Computed values

According to r²SCAN+rVV10, the reaction O-H* + HfCl4 → O-HfCl3* + HCl at a full inhibitor layer of 3-hexyne (bound by hexyne + H* → C6H11*; 2.5 per nm²), less one molecule per cell, on amorphous HfO2 with 6.7 OH per nm² (1.19 nm² cell) (remark: one patch of a glass that a learned potential made) has a Bader charge of the reacting Hf atom at the transition state of 2.53 e and a Bader charge of the reacting Cl atom at the transition state of -0.58 e. At the r²SCAN+rVV10 level, the reaction O-H* + HfCl4 → O-HfCl3* + HCl at a full inhibitor layer of tris(dimethylamino)(methyl)silane (bound by SiMe(NMe2)3 + H* → SiC5H15N2* + C2H7N; 1.4 per nm²) on OH-terminated amorphous SiO2 (4.1 OH nm⁻²) (1.45 nm² surface unit cell) (remark: one patch of a glass that a learned potential made; the slab has a lower form) shows a Bader charge of the reacting Hf atom at the transition state of 2.50 e and a Bader charge of the reacting Cl atom at the transition state of -0.34 e. According to r²SCAN+rVV10, the reaction Hf(NMe2)4 → Hf(NMe2)3* + NMe2* (Hf(NMe2)4 = tetrakis(dimethylamido)hafnium) at a full inhibitor layer of (dimethylamino)dimethyl(octyl)silane (bound by SiMe2(nOct)(NMe2) → SiC12H28N* + ½ H2; 1.3 per nm²) on clean Cu(111) (1.48 nm² surface unit cell) (remark: an unconfirmed saddle; the inhibitors move aside, over an unknown barrier) has a Bader charge of the reacting Hf atom at the transition state of 2.28 e and a Bader charge of the reacting N atom at the transition state of -1.15 e. According to r²SCAN+rVV10, the reaction HfCl4 → HfCl3* + Cl* at a full inhibitor layer of bis(dimethylamino)dimethylsilane (bound by SiMe2(NMe2)2 → SiC6H17N2* + ½ H2; 1.9 per nm²), less one molecule per cell, on clean Ru(0001) (1.57 nm² surface unit cell) has a Bader charge of the reacting Hf atom at the transition state of 2.02 e and a Bader charge of the reacting Cl atom at the transition state of -0.60 e.